HSE06 hybrid DFT predicts that Ga₂Al₄P₅As in P3m1 (-4.5% biaxial strain in the (0001) plane) has a lattice constant a of 3.714 Å, a lattice parameter c of 19.49 Å, a theoretical density of 3.403 g/cm³, a nearest-neighbor distance averaged over all atoms of 2.318 Å, a shortest bond length from Al to its first coordination sphere of 2.311 Å and a maximum distance from Al to its first-shell neighbors of 2.359 Å.
GGA-PBEsol predicts that Co₂Pt₃ in R3̄m has a net magnetization of 0.8 μB per atom.
AM05 predicts that Ta3MoN2 in P3m1 has a V/N of 13 Å^3/atom.
MACE-MPA-0 (machine-learned potential) gives Ti3Si3CN5 in P3m1 a ΔHf of -0.9 eV atom⁻¹.
r2SCAN+rVV10 gives C6H8Br2N2Ni in P2/c (on the lattice of C6H8Cl2N2Ni) a nearest-neighbor distance averaged over all atoms of 1.268 Å and a mean distance d_avg of the 3 nearest atoms from the Br site of 2.340 Å.
HSE06 hybrid DFT predicts that Ca₄Sn₂S₃O₅ in Pm (-1% biaxial strain in the (001) plane) has a lattice constant a of 6.590 Å, a b-axis length of 3.432 Å, a lattice parameter c of 10.98 Å, a theoretical density of 3.949 g/cm³, a nearest-neighbor distance averaged over all atoms of 2.256 Å and a shortest bond length from Ca to its first coordination sphere of 2.240 Å.
GGA-PBEsol predicts that MnAl₂ in P4/mmm has a V/N of 16 Å^3/atom.
GGA-PBEsol gives Pd₂Ni₁₂CuAg in Cmmm a V/N of 11 Å^3/atom.
r2SCAN meta-GGA predicts that CoIr₂Pd₃ in R32 (on the lattice of CoNi2Pd3) has a net magnetization of 0.6 μB per atom.
PET-MAD-S 1.6 (machine-learned potential) predicts that Ga₆AlP₃As₄ in Imm2 has a V/N of 22 Å^3/atom.
GGA-PBEsol predicts that MoRh₂Pt in Pmm2 (+0.75% uniaxial strain along [010]) has a calculated band gap of 0.0 eV.
GGA-PBEsol gives CePt in Cmcm (+3.6% uniaxial strain along [100], other dimensions held) a nearest-neighbor distance averaged over all atoms of 2.940 Å, a shortest bond length from Pt to its first coordination sphere of 2.940 Å and a maximum distance from Pt to its first-shell neighbors of 3.191 Å.